Computed values

At the RPBE level, diffusion of the pair of substitutional Zr and a vacancy on Al sites along the Σ5 (310)[001] symmetric tilt grain boundary in CsCl-type IrAl (remark: not checked against measurements) shows a migration barrier (along [001]) of 3.02 eV.
At the r2SCAN on r2SCAN+rVV10 geometries level, a C atom (in C10H9Ni; bonded to H and 2 C, and to Mo of the surface; one of 3 alike) of reacted NiCp2 (split into C10H9Ni (on Mo) and H (on Mo)) on pristine molybdenum (110) substrate (θ = 0.89 nm⁻²) (remark: other products may be lower) shows a Bader charge of C (ground state) of -0.22 e, a Bader charge of C (with the core hole, counting its charge) of -1.23 e, an adsorbate's gain of Bader electrons with the core hole (which overstates the charge transfer) of 0.88 and a range of the initial-state C 1s shifts over the like atoms (highest less lowest) of 0.11 eV.
According to hybrid DFT (HSE06), interstitial Fe in ordered In0.5Al0.5P [P-4m2, no. 115] (remark: a lower state may be missing; this method missed its lab check on levels) has a zero phonon line (electron capture at charge +2) of 1.50 eV, a relaxation energy (electron capture at charge +2) of 0.16 eV, a mean phonon energy (electron capture at charge +2) of 34 meV, a lower bound on the Huang Rhys factor (electron capture at charge +2) of 4.7, a classical barrier to nonradiative capture (electron capture at charge +2) of 2.83 eV and an emission peak if radiative (electron capture at charge +2) of 1.34 eV.
According to B3LYP-D4/C-PCM, the second transition state in the aqueous cleavage of the Ge-Ge bond of GeH2-Ge on an edge of a ten-atom cage cut from germanium and capped with H, as on a (100) face (a cluster model of germanium) by HF2⁻ (3 further explicit waters, etchant at 1 mol/L, direct path with no adduct; at this point: H transfer) has a Ge-Ge distance (bond to the leaving group) of 3.723 Å and a magnitude of the imaginary frequency of 1156 cm-1.
According to DFT (PBEsol), the RuAl(110)/O-terminated α-quartz SiO2(0001) coincidence interface with W substituted on Al sites (Γ = 1/1.26 atoms/nm², 10:6 interface supercell, twisted by 0°, SiO2 lattice strained 1.1% and -1%) (remark: not checked against measurements; an idealized interface, with no sites tried inside the SiO2; the partner has distorted; the interface was relaxed in a higher electronic state) has a segregation energy from a substitutional site in bulk RuAl (negative if bound) (most stable site) of 0.62 eV.
At the rev-vdW-DF2 level, sub-surface interstitial chlorine below tetragonal MoSi2(110) with Mo/Si termination (Cl in its lowest-energy position at 2.15–4.3 Å depth, 1.9 atoms nm⁻²) (remark: this method missed its lab check on pure metals; metastable, as a structure with a displaced host atom lies over 1 eV lower) shows an absorption energy (Cl taken from gaseous HCl minus ½ H2, negative if exothermic) of 7.69 eV and an energy relative to Cl on the surface of 9.13 eV.
According to r2SCAN on r2SCAN+rVV10 geometries, the reaction Si-H + CH3OH → Si-OCH3 + H2 of one molecule with one Si-H bond in amorphous hydrogenated silicon with 10 at.% hydrogen content (simulated as H12Si108) (mean from a sample of 3 typical bonds) (remark: the same calculation in r2SCAN+rVV10 missed its lab check on reaction energies; a learned potential made the glass; some cells of the glass have a lower form) has a reaction energy (from the free gas and the empty glass, with the by-product removed to the gas, negative if favourable) of 0.27 eV.
At the r2SCAN+rVV10 level, the band of the Hf-Cl stretch of Cl bonded to Hf (mixed with the Hf-O stretch of OH bonded to two Hf; one mode per cell) at the reacting site before the step O-H* + (O)2HfCl2* → (O)3HfCl* + HCl (earlier: HfCl4 binds at O-H and loses Cl as HCl, then the grafted group loses Cl as HCl to another O-H; one surface proton had also moved) on hydroxylated m-HfO2(001) with 7.6 bridging OH/nm² (in-plane cell area of 1.1 nm²) shows a mean length of the stretching bonds of 2.359 Å and a Cartesian force constant between the bond's two atoms (along the bond) of 13.2 eV/Å².
According to r2SCAN-D4/SMD//B3LYP-D4 with no outer waters and a literature proton hydration energy, the aqueous equilibrium [Hg(NO3)(H2O)5]⁺ ⇌ [Hg(NO3)(OH)(H2O)2] + 2 H2O + H⁺ (ligand, in any protonation state: nitrate) (remark: the same calculation in ωB97M-V/SMD missed its lab check; the method's mean absolute error on like measurements is 4.0 log units) has a pKa at 25 °C of -2.1.
At the B3LYP-D4/C-PCM with no outer waters level, [Co(C3H2O4)(OH)(H2O)3]⁰(aq) (octahedral, singlet, ligand bound by 2 carboxyl O; ligand, in any protonation state: malonate) shows a bond length from Co to the ligand's carboxyl O of 1.869 Å, a bond length from Co to hydroxide of 1.845 Å, a shortest bond length from Co to water of 1.969 Å and a longest bond length from Co to water of 2.011 Å.
According to DFT (r2SCAN), Sr interstitial in a-Si2N2O (q = +1 e, Fermi level in mid-gap, arithmetic mean over the global-minimum sites of the cells) (remark: not checked against measurements; a learned potential made the glass; charge or spin leaves the guest in some cells; the guest binds to a flaw of the glass in some cells) has a solution energy (against bulk Sr) of -1.72 eV and a solution energy (against a free Sr atom) of -3.55 eV.
According to PBE0-D3(BJ)/SMD//B3LYP-D4, the aqueous cleavage of the Si-O bond of Si(CF3)(OH)2-OSiH3 (a cluster model of a low-k film or a silane's monolayer) by HF (3 further explicit waters, etchant at 1 mol/L, an alternative to the lowest path found, associative path) (remark: this method missed its lab check) has a Gibbs energy barrier at 25 °C (largest rise from the reactants or any minimum reached first) of 36.9 kJ/mol.
At the DFT (r2SCAN) level, an In atom (bonded to 5 O; 2.55 Å from the defect) at interstitial H (charge -1; as a hydroxyl; nearest metals Ga at 2.4 Å, In at 2.5 Å, In at 2.6 Å, Ga at 2.6 Å and Ga at 2.8 Å) in amorphous InGaO_x (In/Ga = 1/1) (remark: such values missed their lab check, which had only other elements; a learned potential made the glass; it may ionize in a larger cell; metals trap two of the electrons, and in HSE06 such forms are almost never as stable as charge +1; includes a lasting rearrangement of the glass) shows a quadrupole coupling C_Q of ¹¹⁵In of 271 MHz and a field-gradient asymmetry η of 0.58.
According to RPBE+D4, diffusion of the interstitial C along the coincidence interface of Al3Sc(111) with two sheets of graphene (3:16 surface unit cell match, twist angle 30°, graphene strain 1.8% and 1.8%) (remark: the same calculation in r2SCAN missed its lab check; an idealized interface) has a migration barrier (along [10-1]) of 1.42 eV, a migration barrier (along [-12-1]) of 1.42 eV, a migration barrier in the easiest direction minus the bulk's of -0.45 eV and a migration barrier in the easiest direction minus the bulk's, plus the segregation energy of -1.04 eV.
At the DFT (PBEsol) level, randomly distributed substitutional Rh on Ir sites in Ir [Fm-3m, no. 225] (defect-to-lattice-site ratio 25.0:100) shows a shortest distance from Rh to the nearest Rh of 2.68 Å, a shortest distance from Rh to the nearest Ir of 2.67 Å and a shortest distance from Ir to the nearest Ir of 2.68 Å.
According to hybrid DFT (HSE06), Al on Si's site next to Al on Si's site in Si2N2O [Cmc21] (charge -1, spin 1/2, about C1 symmetry, nucleus: N with 2 Si at 1.68 to 1.70 Å and 1 Al at 1.82 Å, 2.85 Å from the atom with the most spin) has a net p spin on the atom (in its PAW sphere) of 0.026 electrons.
At the HISS level, a Ga vacancy near the interface of SiO2 on GaN(1-100) (3.4 Å into the GaN from interface 2, at a site bonded to 4 N, Fermi level at the VBM of GaN, against α-Ga) (remark: one site in one model; a hybrid's energy for a metal is a doubtful reference; not checked against measurements) shows a formation energy (charge 0) of 8.17 eV, a formation energy (charge -1) of 10.00 eV, a formation energy (charge -2) of 12.31 eV and a formation energy (charge -3) of 15.39 eV.
At the ωB97M-V/SMD//B3LYP-D4 level, the aqueous oxidation of the Si-C bond of Si(OH)2F-CH3 (a cluster model of a low-k organosilicate) by H2O2 (3 further explicit waters, etchant at 1 mol/L, multistep oxidation) (remark: this method missed its lab check; probably too high, as this functional overestimates saddles with a long O-O bond) shows a gas-phase electronic part of the Gibbs energy barrier at 25 °C of 66.6 kJ/mol, a continuum solvation part of the Gibbs energy barrier at 25 °C of 35.2 kJ/mol, a zero-point part of the Gibbs energy barrier at 25 °C of 4.9 kJ/mol, a thermal enthalpy part of the Gibbs energy barrier at 25 °C of -2.2 kJ/mol and an entropic (-TΔS) part of the Gibbs energy barrier at 25 °C of 54.3 kJ/mol.
At the DFT (r2SCAN) level, W substituting for Ni at the Σ3 (112)[1-10] symmetric tilt grain boundary in NiAl with the CsCl structure (on the Ni site under the strongest compression, 1 solute/0.80 nm²) (remark: not checked against measurements) shows a segregation energy from a substitutional site in bulk NiAl (negative if bound) of 0.08 eV.
According to hybrid DFT (HSE06), a Si atom (bonded to 4 O at 1.58 to 1.64 Å; 3.9 Å from the defect's centre; 0.5 Å into the amorphous SiO2 from the interface) at interstitial H (charge +1; 1.0 Å into the amorphous SiO2 from the interface) in a stack of o-Hf0.5Zr0.5O2(100) on a-SiO2 (remark: one small model of the interface; the alloy is an ordered stand-in) has an intrinsic-atomic-orbital (IAO) charge of Si (ground state) of 1.76 e.
According to HSE06 ΔSCF on r2SCAN+rVV10 geometries, a C atom (in C5H7O2; bonded to 3 H and C; one of 2 alike) of reacted acetylacetone (enol) (split into C5H7O2 (on C and Si) and H (on C)) on bare 4H-SiC(11-20) (coverage 0.93 per nm²) (remark: other products may be lower) has a core-level C 1s binding energy (from the vacuum level of the adsorbate-free surface, calibrated to one measured line) of 289.94 eV and a core-level C 1s binding-energy shift (relative to the substrate's own line) of 2.04 eV.
According to HSE06 on r2SCAN geometries, an O atom (of a hydroxyl; neighbours Zn at 1.96 Å (which has 3 O), In at 2.12 Å (6 O); H at 0.984 Å; 0.98 Å from the defect) at interstitial H (charge -1; as a hydroxyl; nearest metals Zn at 2.3 Å, Zn at 2.3 Å, Zn at 2.6 Å, Zn at 2.7 Å and In at 2.8 Å) in amorphous indium gallium zinc oxide with an atomic ratio of In:Ga:Zn = 1:3:6 (remark: such values missed their lab check; a learned potential made the glass; metals trap two of the electrons, and in HSE06 such forms are almost never as stable as charge +1; the sign means little, as η is near 1) has a quadrupole coupling C_Q of ¹⁷O of 5.34 MHz and a field-gradient asymmetry η of 0.86.
According to PBEsol ΔSCF on r2SCAN+rVV10 geometries, a C atom (in C3H9Si; bonded to 3 H and Si, and to Ta of the surface; one of 2 alike) of the adsorbed product of the step SiHMe3 → SiMe3* + H* on pristine tantalum (110) substrate (θ = 0.81 nm⁻²) (remark: not checked against measurements; the product may have lower forms) has a core-level C 1s binding-energy shift (relative to C bonded to 3 H and Si in gaseous SiHMe3, after adding the adsorbate-free surface's work function) of -1.14 eV.
According to rev-vdW-DF2, the band of the Mo-N stretch of N bonded to Mo and Si (mixed with the Si-N stretch of N bonded to Mo and Si; twist of NH2 bonded to two Si; one mode per cell) at the reacting site before the step N-MoF5* + NH3 → N-MoF4(NH2)* + HF (earlier: MoF6 binds at N-H and loses F as HF; one surface proton had also moved) on NH2/NH-terminated β-Si3N4(0001) (6.0 NH2 nm⁻², 6.0 NH nm⁻²) (in-plane cell area of 1.5 nm²) (remark: not checked against measurements) has an infrared intensity (per cell, field normal to the surface) of 220 km/mol.
According to r2SCAN+rVV10, the removal of one surface atom as NH3(g) on GaN(0001), with three F for every four top Ga atoms, after adsorbing 3.8 HF per nm² (1.05 nm² cell) (remark: not checked against measurements; a rebuilt layer, which a real surface needn't reach; an upper bound; the polar slab has an unscreened field) has a removal energy (at the easiest site found, with any ligands taken from the surface) of 2.17 eV.
At the DFT (r2SCAN) level, magnesium- and tungsten-codoped wurtzite GaN, with 25% and 8.33% of cation sites occupied, respectively (zero stress, single Ga32Mg12W4N48 SQS, homogeneous polarization switching via the nonpolar h-BN-like phase) (remark: not checked against measurements) shows a switching barrier of 268.0 meV per formula unit, an energy of the reversed state relative to the start, with the dopants left in place of 18.0 meV per formula unit and a spontaneous polarization (half the charge switched along c) of 126.4 μC/cm².
According to hybrid DFT (HSE06), m-Hf0.5Zr0.5O2 (space group P21/c) with substitutional Sc at 6.25% of cation sites and H at 3.12% of anion sites (relaxed lattice parameters and positions (zero stress), one Hf15Zr15Sc2O62H2 SQS, no configurational averaging) (remark: not checked against measurements) has a shortest edge of the pseudocubic cell of 5.140 Å, a middle edge of the pseudocubic cell of 5.174 Å and a longest edge of the pseudocubic cell of 5.306 Å.
At the B2GP-PLYP-D3(BJ)//ωB97X-D3(BJ) level, the gas-phase ion-pair formation e⁻ + Ti(OMe)3(OSiMe3) → Ti(OMe)3⁺ + OSiMe3⁻ + e⁻ (remark: not checked against measurements) shows a thermochemical threshold energy at 0 K of 8.49 eV.
At the LAK ΔSCF on r2SCAN geometries level, a Zn atom (neighbours O at 1.92, 2.12 and 2.13 Å; H at 1.72 Å; nearest metal Zn at 2.97 Å; 1.72 Å from the defect) at an O vacancy with one H 4.3 Å away (charge -1; as H on metal; the missing O was bonded to 2 In and 2 Zn; the metals nearest to the vacant site are In at 1.7 Å, Zn at 1.9 Å, Zn at 2.0 Å, Zn at 2.6 Å and Zn at 3.3 Å) in amorphous indium gallium zinc oxide with an atomic ratio of In:Ga:Zn = 1:1:2 (remark: not checked against measurements; a learned potential made the glass; it may ionize in a larger cell; metals trap two of the electrons, and in HSE06 such forms are almost never as stable as charge +1; includes a lasting rearrangement of the glass; without the cell's charged background, about 0.2 eV higher per unit of positive charge) shows a core-level Zn 2p binding-energy shift (relative to its element's mean in the defect-free film) of -0.14 eV.
At the PBE0-D3(BJ) on r2SCAN+rVV10 geometries level, the reaction Si-O + HCl → Si-Cl + H-O of one molecule with one Si-O bond in amorphous Zn2SiO4 (at one 1.63 Å bond picked as typical, with the attacked Si bonded to 4 O, and the leaving O to 1 Si and 2 Zn at angles of 122° and 129° to the bond) (remark: a learned potential made the glass; the molecule falls apart with no barrier) shows a calculated gap of the cell at Γ (in the product) of 4.84 eV.
At the rev-vdW-DF2 level, Sb_3/InP(110) (clean surface) (adsorbed without reacting with the surface) (remark: the same calculation in r2SCAN+rVV10 missed its lab check) shows an energy of the heaped or upright form less the flat-lying form of 0.54 eV.
According to rev-vdW-DF2, Pd(111) covered with a layer of atomic O (O coverage of 15.1 atoms/nm²) (remark: this method missed its lab check on pure metals; metastable, as a structure with a displaced host atom lies over 1 eV lower) has a mean adsorption energy per O atom (O taken from gaseous H2O minus H2, negative if exothermic) of 2.00 eV.